Simulation summary

MgNiIn [Fddd], (010) surface, no spin | r²SCAN | surface energy σ 1.18 J m⁻²
Ag2Al2TeSe3 [C2], (20-1) surface | r²SCAN | surface energy σ 0.37 J m⁻²
K4Au8Ga [C2/m], (100) surface | r²SCAN | surface energy σ 0.49 J m⁻²
Zr2CoGe2 [C2/m], (001) surface | r²SCAN | surface energy σ 1.78 J m⁻²
orthorhombic ZrFeP [#62], (013) surface | r2SCAN+rVV10 | surface energy σ 2.13 J m⁻²
orthorhombic Ca3Pd4As4 [#71], (013) surface | r²SCAN | surface energy σ 0.86 J m⁻²
orthorhombic ordered Ba0.5Ca0.5O [#62], (101) surface | r²SCAN | surface energy σ 0.82 J m⁻²
ScRh3Si2 [P6/mmm], (20-21) surface | r²SCAN (remark: perhaps lowered by a distortion) | surface energy σ 1.69 J m⁻²
tetragonal Mg4Hg3Sn [#123], (111) surface | r²SCAN | surface energy σ 0.58 J m⁻²
TiGe11N16 [Pm], (101) surface | r²SCAN (remark: may be polar) | surface energy σ 1.60 J m⁻²
rhombohedral CaHf(BO3)2 [#148], (10-17) surface | LDA | surface energy σ 0.96 J m⁻²
orthorhombic Ga2AlN3 [#36], (310) surface | r²SCAN | surface energy σ 2.04 J m⁻²
tetragonal ZnAu2O4 [#141], (001) surface | GGA-PBEsol (remark: may be polar) | surface energy σ 0.64 J m⁻²
rhombohedral Ba2SrTeO6 [#148], (10-14) surface | r²SCAN | surface energy σ 1.12 J m⁻²
trigonal CaMg2As2 [#164], (10-11) surface | r²SCAN | surface energy σ 0.60 J m⁻²
PtZnGe [F-43m], (110) surface | r²SCAN | surface energy σ 1.05 J m⁻²
Ta4NiAl [P4/mcc], (102) surface, no spin | r²SCAN | surface energy σ 2.91 J m⁻²
trigonal TiNi15Si24 [#156], (01-11) surface, no spin | r²SCAN | surface energy σ 1.64 J m⁻²
MoIr2 [Cmcm], (001) surface | r²SCAN | surface energy σ 2.77 J m⁻²
chalcopyrite MgGeP2, (116) surface | r2SCAN+rVV10 | surface energy σ 1.01 J m⁻²
tetragonal Mn4N3 [#139], (100) surface | r²SCAN | surface energy σ 0.85 J m⁻²
ZnIn2PbP4 [I-42m], (114) surface | r²SCAN (remark: may be polar) | surface energy σ 0.73 J m⁻²
monoclinic InRuO4 [#14], (010) surface | r²SCAN | surface energy σ 1.32 J m⁻²
cubic AuZnAl [#216], (331) surface | r²SCAN | surface energy σ 1.08 J m⁻²